DFT results

Task: estimate the PBEsol result for selenium (C2/m) (remark: doubtful).
Answer: density of states within about 0.2 eV of the Fermi energy 0.179 states/eV per atom

Task: estimate the PW91 result for a 2D slab of SnSeTe (on the lattice of MoSeTe).
Answer: density of states within about 0.2 eV of the Fermi energy 0.489 states/eV per atom

Q: What does RPBE give for TiSi2NbC4 (P3m1) (-1.6% biaxial strain in the (0001) plane)?
A: The density of states within about 0.2 eV of the Fermi energy is 0.321 states/eV per atom.

Task: estimate the PBEsol result for Ti2Ge2TeO (P4mm) (remark: doubtful).
Answer: density of states within about 0.2 eV of the Fermi energy 0.246 states/eV per atom

Task: estimate the PBE+D3 result for L12 LaSn3 (Pm-3m) (remark: doubtful).
Answer: density of states within about 0.2 eV of the Fermi energy 0.560 states/eV per atom and mean magnitude of the group velocity on the Fermi surface 6.529 10⁵ m/s

Task: estimate the PBEsol result for VRe4 (Fmmm).
Answer: density of states within about 0.2 eV of the Fermi energy 0.944 states/eV per atom

Q: What does rSCAN give for Ti4WC5 (R-3m)?
A: The density of states within about 0.2 eV of the Fermi energy is 0.212 states/eV per atom.

Task: estimate the PW91 result for B2 NiMn (Pm-3m) (-4.5% uniaxial strain along [111], other dimensions held).
Answer: density of states within about 0.2 eV of the Fermi energy 0.804 states/eV per atom, mean magnitude of the group velocity on the Fermi surface 3.321 10⁵ m/s, DOS spin polarization near E_F -59.29 % and maximum atom-resolved spin moment 3.297 Bohr magnetons